elementary step Ni(CH<sub>2</sub>CHCH<sub>2</sub>)* + H* → Ni* + CH<sub>3</sub>CHCH<sub>2</sub>* on NiAl(100) with Al termination by harmonic transition-state theory on rev-vdW-DF2 (remark: this method missed its lab check on barriers) → log10 of the backward rate constant in s⁻¹ (300 °C, per site at unit coverages) 4.3
amorphous In-Ga oxide (In:Ga = 1:2), In atom (bonded to 5 O; 3.60 Å from the defect) at an O vacancy holding one H (charge +1; as H on metal; the missing O was bonded to 3 Ga; nearest metals Ga at 1.7 Å, Ga at 1.9 Å, Ga at 2.2 Å, In at 3.2 Å and Ga at 3.7 Å) by DFT-r2SCAN (remark: not checked against measurements; a learned potential made the glass; includes a lasting rearrangement of the glass; without the cell's charged background, about 0.2 eV higher per unit of positive charge; with the core hole its sign may differ) → initial-state In 1s binding-energy shift (relative to its element's mean in the defect-free film) 0.38 eV, initial-state In 1s binding-energy shift (relative to the same atom without the defect) 0.43 eV
In-Ga-Zn oxide (amorphous, 3:1:2 metal atomic ratio), Ga atom (bonded to 4 O; 3.74 Å from the defect) at an O vacancy holding two H (charge 0; as two H on metals; the missing O was bonded to 2 In, 1 Ga and 1 Zn; nearest metals In at 2.0 Å, In at 2.2 Å, Ga at 2.3 Å, Zn at 2.8 Å and Ga at 3.3 Å) by HSE06 on r²SCAN geometries (remark: such values missed their lab check; a learned potential made the glass; includes a lasting rearrangement of the glass) → quadrupole coupling C_Q of ⁷¹Ga -10.4 MHz
H/Si(110) (H-capped everywhere but the reacting site), band of the Si-H stretch of SiH bonded to three Si (2 modes per cell) at the reacting site after the step Ga(CH3)3(g) → Ga(CH3)2* + CH3* (at two bonded surface atoms (bare Si and bare Si)), 1.3 nm² supercell by r²SCAN+rVV10 (remark: the product may have lower forms) → harmonic wavenumber (intensity-weighted mean) 2123 cm-1, anharmonic wavenumber (Morse estimate) 2043 cm-1, harmonic wavenumber with D in place of H 1526 cm-1
SiH<sub>2</sub>I<sub>2</sub>* scission to SiH<sub>2</sub>I* + I* on Si-terminated RhSi (011) (MnP structure type, axis convention b < a < c) precovered by 10.1 F nm⁻², 1.58 nm² surface supercell by r²SCAN+rVV10//rev-vdW-DF2 (remark: the same calculation in rev-vdW-DF2 missed its lab check on clean surfaces' barriers; the layer has a lower arrangement that the search missed; the barrier may be too high, as the path starts above the reactants' lowest state; the surface itself rearranges; counts from the reactant's rearranged layer; the top may be too high, as its layer is in a higher form than the reactant's; may include a further rebuilding of the surface) → energy of the transition state relative to the gas-phase reactant 1.95 eV
yttrium and vanadium co-doped HfO<sub>2</sub>, antipolar orthorhombic phase (Pbca), at 9.38% and 9.38% of cation sites, respectively, zero stress, one Hf<sub>26</sub>Y<sub>3</sub>V<sub>3</sub>O<sub>64</sub> special quasirandom structure (SQS) by HSE06 on r²SCAN+rVV10 geometries (remark: not checked against measurements) → highest filled level relative to the polar Pca21 phase's (aligned at the anions) 0.03 eV, lowest empty level relative to the polar Pca21 phase's (aligned at the anions) -0.35 eV
O interstitial near the amorphous Al<sub>2</sub>O<sub>3</sub>/amorphous InGa<sub>3</sub>Zn<sub>2</sub>O<sub>8</sub> interface, 0.8 Å deep in a-InGa<sub>3</sub>Zn<sub>2</sub>O<sub>8</sub> from interface 1, 1 O + 1 Zn bonded in charge state +1, 1 Al + 1 Ga + 1 Zn bonded in charge state -2 by DFT-HSE06 (remark: one site in one model; this method missed its lab check) → isotropic O-17 hyperfine coupling of the atom with the most spin (charge state +1) -47.7 MHz
gallium in place of an tungsten atom in amorphous W<sub>39</sub>Si<sub>23</sub>N<sub>38</sub>, arithmetic mean over sites by DFT-r2SCAN (remark: not checked against measurements; a learned potential made the glass; some hops don't start from their lowest state; sites were chosen for an easy hop of the host's atom) → binding energy to a neighbouring W vacancy (positive if they attract) 0.25 eV
dissociation of adsorbed CH<sub>3</sub>CH(CH<sub>3</sub>)OH into adsorbed CH<sub>3</sub>CH(CH<sub>3</sub>)O and H on I-precovered Mo(110) (5.3 I atoms per nm²), 1.12 nm² surface supercell by harmonic transition-state theory on rev-vdW-DF2 (remark: this method missed its lab check on clean surfaces' barriers; may be too fast, as any rise to the separated fragments isn't counted) → log10 of the forward rate constant in s⁻¹ (200 °C) 9.4, log10 of the forward rate constant in s⁻¹ (300 °C) 10.0, log10 of the forward rate constant in s⁻¹ (400 °C) 10.4
InGaZnO4 (R3m) with Pb on 11.1% of the Ga sites (1.4×10²¹ cm⁻³), crystal with Ga and Zn in separate layers, periodic array of neutral dopants, at the undoped r2SCAN lattice, no spin-orbit coupling by HSE06 on r²SCAN geometries (remark: not checked against measurements) → mean energy of the minority-spin Pb s level in the conduction band (above the valence band edge) 3.21 eV, bottom of the minority-spin Pb s level in the conduction band (above the valence band edge) 3.05 eV, top of the minority-spin Pb s level in the conduction band (above the valence band edge) 3.38 eV, filling of the minority-spin Pb s level in the conduction band 0.0 %, share on Pb of the minority-spin Pb s level in the conduction band 31 %
In-Ga-Zn oxide (amorphous, 5:1:6 metal atomic ratio), O atom (bonded to 3 In and 1 Zn; 3.75 Å from the defect) at interstitial H (charge +1; as a hydroxyl; nearest metals In at 2.6 Å, In at 2.7 Å, In at 2.7 Å, Zn at 2.9 Å and Ga at 2.9 Å) by LAK on r²SCAN geometries (remark: such values missed their lab check; a learned potential made the glass; includes a lasting rearrangement of the glass) → quadrupole coupling C_Q of ¹⁷O 2.77 MHz
reaction AlI* → Al* + I* on Al-terminated Al3Ta(110) precovered with 17.2 Al per nm², 1.4 nm² surface supercell by r²SCAN+rVV10//rev-vdW-DF2 (remark: the same calculation in rev-vdW-DF2 missed its lab check on clean surfaces' barriers; the surface itself rearranges) → activation barrier from the adsorbed reactant 0.78 eV, reverse activation barrier from the separately adsorbed products 0.57 eV, energy of the transition state relative to the gas-phase reactant -1.45 eV
HfZrO4 (space group Pc), C on O's site next to Mg on Hf's site, polar orthorhombic phase, Hf and Zr in alternate (001) planes, charge -1, spin 1/2, on the O site with 2 Hf and 1 Zr at a mean 2.11 Å, about C1 symmetry, nucleus: Zr with 6 O at 2.06 to 2.44 Å and 1 C at 2.31 Å, 2.31 Å from the atom with the most spin by DFT-HSE06 → net f spin on the atom (in its PAW sphere) 0.001 electrons
the gas-phase dissociative ionization e⁻ + Mg(iPr)2 → Mg(iPr) + iPr⁺ + 2 e⁻ by ωB97M-V//ωB97X-D3(BJ) (remark: not checked against measurements) → thermochemical threshold energy at 0 K 9.34 eV
P-4m2 InAlP<sub>2</sub> with 3.4×10²⁰ C atoms/cm³ occupying 3.12% of the In positions, ordered alloy, neutral dopant supercell, cell not relaxed after doping (undoped r2SCAN lattice), m site, no spin-orbit by LAK on r²SCAN geometries (remark: not checked against measurements; another form is close in energy, and other methods may prefer it) → calculated mean energy of the minority-spin C p level in the gap (above the valence band edge) 1.61 eV, calculated bottom of the minority-spin C p level in the gap (above the valence band edge) 1.52 eV, calculated top of the minority-spin C p level in the gap (above the valence band edge) 1.64 eV, filling of the minority-spin C p level in the gap 0.0 %, share on C of the minority-spin C p level in the gap 37 %
reaction 2 Mo(C6H6)2(g) + 1/2 (CH3)2NNH2(g) → Mo2N(s) + 4 C6H6(g) + CH4(g) by optB88-vdW//rev-vdW-DF2 (remark: this method missed its lab check, putting depositions too far uphill) → electronic reaction energy -5.19 eV, reaction free energy with each gas at 1 bar (200 °C) -7.14 eV, reaction free energy with each gas at 1 bar (300 °C) -7.53 eV, reaction free energy with each gas at 1 bar (400 °C) -7.91 eV
CoSi growth on Co/Si-terminated CoSi(100) by thermal ALD with sequential pulses of Co(iPr2DAD)2 and Si<sub>3</sub>H<sub>8</sub>, doses: 10 Pa for 2 s then 100 Pa for 10 s, with 5 s purges, iPr-dad: 1,4-diisopropyl-1,4-diazabutadiene by a mean-field microkinetic model on optB88-vdW//rev-vdW-DF2 (worse than guessing on published processes) (remark: this model missed its lab check; the model has no sink for the precursor's carbon, so any that stays limits growth; no growth of CoSi, with solid SiC favoured; that may be false, as this functional puts deposition too far uphill) → net Si growth per cycle (300 °C) 0.0084 atoms/nm²
surface reaction Pt(cyclo[C(CH<sub>2</sub>)CHCHCHCH])_ads → Pt_ads + cyclo[C(CH<sub>2</sub>)CHCHCHCH]_ads on Pt(111) by r²SCAN+rVV10//rev-vdW-DF2 (remark: the same calculation in rev-vdW-DF2 missed its lab check; an adsorbate's ring lies on the surface, and has nearly left its metal) → activation barrier from the adsorbed reactant 0.40 eV
RuAl (ruthenium aluminide) (space group Pm-3m), iodine in an interstitial position (I<sub>i</sub>), another low site, I takes a site of Al and pushes that atom out, I next to 7 Ru and 5 Al, host Al/Ru displaced off the lattice sites, 0.13 Å from the nearest ideal Al site by DFT-r2SCAN → shortest I-Ru distance 2.48 Å, shortest I-Al distance 2.75 Å, distance of I from the nearest vacated Ru site 2.7 Å
initially clean InP(110) after adsorption of 0.7 O atoms per nm², surface unit cell of 1.47 nm² by r²SCAN+rVV10 (remark: this coverage is unstable against its neighbours, or a lower structure was missed; this method missed its lab check on level shifts) → shift of the vacuum level from the unmodified surface (against the potential deep in the slab) 0.25 eV
C_Ga near the SiO<sub>2</sub>/GaN heterointerface on the polar faces, 3.7 Å into the GaN from its (0001) gallium-face interface with SiO<sub>2</sub> (interface 1) by DFT-r2SCAN (remark: one site in one model; one charge is only metastable; the same calculation in HSE06 missed its lab check) → transition level above valence band of GaN (+2/+1) -0.14 eV, transition level above valence band of GaN (0/-1) 2.57 eV
the aqueous cleavage of the Ge-O bond of Ge(OH)3-OGe(OH)3 (a cluster model of GeO2) by OH⁻, no further explicit waters, etchant at 1 mol/L, associative path by r²SCAN-D4/SMD//B3LYP-D4 (remark: this method missed its lab check; with so few waters the barrier may be far off) → Gibbs energy barrier at 25 °C (largest rise from the reactants or any minimum reached first) 32.6 kJ/mol, log10 of the Eyring rate per bond in s⁻¹ (25 °C, 1 mol/L of etchant) 7.1
transition state of the gas-phase ligand exchange Mo(N(CH3)2)4 + AlH3 → MoH(N(CH3)2)3 + AlH2(N(CH3)2), step 1 of the 2-step singlet mechanism by ωB97X-D3(BJ) → magnitude of the imaginary frequency 102 cm-1, total Hirshfeld charge on the first reactant's atoms 0.10 e
monoclinic HfO<sub>2</sub>(-111) bearing 2.3 terminal OH, 2.3 bridging OH and 2.3 H<sub>2</sub>O per nm² (hydroxylated), reaction O-H* + AlCl3 → O-AlCl2* + HCl (first ligand exchange), 1.31 nm² surface cell by transition-state theory on rev-vdW-DF2//r²SCAN+rVV10 (remark: r2SCAN+rVV10 missed its lab check on barriers; other bonds change too; the products lie above the transition state) → log10 of the rate constant of crossing the barrier in s⁻¹ (from the adsorbed state, 100 °C) 5.8, log10 of the rate constant of crossing the barrier in s⁻¹ (from the adsorbed state, 200 °C) 7.3, log10 of the rate constant of crossing the barrier in s⁻¹ (from the adsorbed state, 300 °C) 8.2, log10 of the rate constant of crossing the barrier in s⁻¹ (from the adsorbed state, 400 °C) 8.9